Compound	Space group	Method	Magnetic moment [μB/atom]
AcSn2	Cmcm	DFT-PBE	0.0